substitutional vanadium (V on W) in free-standing 1L 2H-WS2 | r²SCAN+rVV10 (remark: not checked against measurements) | charge-neutral formation energy with respect to bcc vanadium and bcc tungsten: -0.05 eV